Simulation summary

[optB86b-vdW] parallel-aligned MoSe₂ bilayer undergoing in-plane interlayer translation from AbA BcB to AbA CaC registry, 1 GPa out-of-plane compression, bottom-to-top site notation, anions capitalized (remark: the same calculation in r2SCAN+rVV10 missed its lab check; sensitive to the choice of valence shells): shear domain wall thickness in the FK model = 3.19 nm
[DFT-LDA] parallel-aligned WSe₂ bilayer undergoing in-plane interlayer translation from AbA BcB to AbA CaC registry, in-plane lattice strained -2% along both axes, site letters run upward, cations lowercase and anions uppercase (remark: the same calculation in r2SCAN+rVV10 missed its lab check): shear domain wall thickness in the FK model = 4.26 nm
[r²SCAN+rVV10] parallel-aligned WS₂ bilayer undergoing in-plane interlayer translation from AbA BcB to AbA CaC registry, 1 GPa out-of-plane compression, bottom-to-top site notation, anions capitalized (remark: this method missed its lab check): shear domain wall thickness in the FK model = 3.83 nm
[optB86b-vdW] an antiparallel bilayer of PtSe2 sliding from AbC AcB to AbC BaC stacking, at +4% biaxial strain, sites lettered from the bottom, anions in capitals (remark: the same calculation in r2SCAN+rVV10 missed its lab check; sensitive to the choice of valence shells): shear domain wall thickness in the FK model = 2.74 nm
[rev-vdW-DF2] a bilayer of α-In2Se3 (fourfold side down) on α-In2Se3 (fourfold side up) sliding from AcBbA BcCaB to AcBbA CaAbC stacking, at -1% biaxial strain, sites lettered from the bottom, anions in capitals (remark: the same calculation in r2SCAN+rVV10 missed its lab check; a layer's own planes slip at some shifts, so it may keep its form only by symmetry; sensitive to the choice of valence shells): shear domain wall thickness in the FK model = 3.57 nm
[r²SCAN+rVV10] parallel H-MoTe₂ bilayer switching from AbA BcB to AbA CaC stacking by interlayer sliding, in-plane lattice strained +1% along both axes, site letters run upward, cations lowercase and anions uppercase (remark: this method missed its lab check): shear domain wall thickness in the FK model = 3.49 nm